When an isolated slab with 6 metal-atom layers built from bulk ferroelectric Pca21 ZrO₂ in the (100) orientation (polar axis along c, 1×2 supercell, clean surfaces, 1 Ca substituting for Zr in the outermost cation layer, 1 O vacancy, both per 51 Å² supercell) is calculated with r2SCAN on r2SCAN+rVV10 geometries (remark: the same calculation in r2SCAN+rVV10 missed its lab check; the doped film is only metastable; the doped film is only metastable with the dopants in the middle; includes a rearrangement of a face with the dopants in the middle), the segregation energy of calcium relative to the middle of the film, negative if favourable is -1.123 eV per Ca.

We ran one-shot HSE06 on r2SCAN+rVV10 orbitals and geometries on a free-standing (10-10) film of 6 cation layers cut from wurtzite (P63mc) ZnO (2×1 cell, bare, doped with 1 Ca for Zn per 34 Å² cell, dopants in the second cation layer) (remark: the same calculation in r2SCAN+rVV10 missed its lab check) and found that its segregation energy of calcium relative to the middle of the film, negative if favourable is 0.006 eV per Ca.